Computed values

We ran DD-PBE0 on HSE06 geometries on the gallium-boron pair (Ga_As–B_Ga) in cubic gallium arsenide (charge +1, spin 1/2, about Cs symmetry, nucleus: B with 1 Ga at 2.09 Å and 3 As at 2.14 to 2.16 Å, part of the defect, 2.09 Å from the atom with the most spin) (remark: probably depends on the cell's size) and found that its ¹¹B Fermi contact term A_iso is -9.02 MHz, its ¹¹B anisotropic hyperfine constant b (A∥ = a + 2b) is -0.28 MHz, its ¹¹B quadrupolar coupling constant C_Q is -0.95 MHz and its site spin magnetisation (Voronoi-cell integration) is -0.003 electrons. We ran PBEsol on HSE06 geometries on Ga on P's site in zinc-blende GaP in F-43m (charge -1, spin 1/2, about Cs symmetry) and found that its sum of Ga atomic spin populations is 0.60 electrons and its sum of P atomic spin populations is 0.40 electrons. We ran r2SCAN molecular dynamics on one impact of a neutral 25 eV Xe atom on fluorinated monoclinic HfO₂(1̄11) surface with 18.3 F atoms per nm² (polar angle 0°, aim 0.1 Å from highest Hf, trajectory clearing F at 1.8 Å above the top by 0.54 Å and Hf at the top by 0.10 Å, T_slab = 0 K, depth origin at the host's highest atom, positive downward) (remark: the total energy wasn't well conserved; one trajectory, not a mean) and found that its projectile's kinetic energy 77.2 fs into the simulation is 2.51 eV, its projectile's kinetic energy 104.1 fs into the simulation is 0.49 eV, its projectile's kinetic energy 144.9 fs into the simulation is 0.67 eV, its projectile's kinetic energy 186.9 fs into the simulation is 1.12 eV, its projectile's kinetic energy 228 fs into the simulation is 1.27 eV and its projectile's kinetic energy 270 fs into the simulation is 1.34 eV. When gaseous SiH2Me (name: dihydrido(methyl)silicon) is calculated with G0W0@ωB97X-D3(BJ)//ωB97X-D3(BJ) (remark: not checked against measurements), the IE of occupied level 1, numbered from the top with degenerate levels merged is 8.4 eV, the IE of occupied level 2, numbered from the top with degenerate levels merged is 12.0 eV, the IE of occupied level 3, numbered from the top with degenerate levels merged is 12.4 eV, the IE of occupied level 4, numbered from the top with degenerate levels merged is 14.7 eV, the IE of occupied level 5, numbered from the top with degenerate levels merged is 16.7 eV and the IE of occupied level 6, numbered from the top with degenerate levels merged is 17.4 eV. When the oxidation of the In–P bond in the InP cluster model In(OH)₂(H₂O)-PH₂ by Br₂ in aqueous solution (1 M etchant, +3 explicit H2O, multi-step oxidation) is calculated with B3LYP-D4/C-PCM (remark: this method missed its lab check; rough, as its top isn't a saddle; the metal has fewer neighbors than in many solids, so may react far more easily than its film; the metal may hold too few waters; ωB97M-V's barriers on metals are below measured ones), the ΔG at 25 °C from the lower to the upper of the two points defining the ωB97M-V barrier is 14.4 kJ/mol. When the vacancy-silicon pair (V_In–Si_In) in CuAu-type InGaAs₂ (In and Ga in alternate (001) planes (the real alloy is mostly random), charge -1, Cs symmetry, local vibrational mode: the 3rd highest of 3) is calculated with RPBE at r2SCAN's lattice, the harmonic wavenumber for a supercell of 64 lattice sites with single-k-point sampling is 342 cm^-1. When the band of the skeletal bend at N bonded to two C and two Ir (mixed with the skeletal bend at Ir bonded to 9 Ir and N; the 3rd highest in wavenumber of 3 such; one mode per cell) at the reacting site before the step NMe2* + H* → HNMe2 (earlier: HNMe2 dissociates at a bond to H) on bare Ir(111) (1.0 nm² cell) is calculated with r2SCAN+rVV10 (remark: not checked against measurements), the absolute IR intensity A per cell (E-field perpendicular to the surface) is 0.0 km/mol. We ran ωB97X-D3(BJ) on the homogeneous gas-phase protolytic reaction between RhCl₃ and H₂O₂ producing Rh(OOH)Cl₂ and HCl (remark: a ground state's spin is unsure) and found that its new Rh–O bond length in the first product is 1.88 Å, its Mayer bond index for the Rh-O bond formed in the first product is 1.22 and its Hirshfeld charge q(Rh) in the first product is 0.47 e.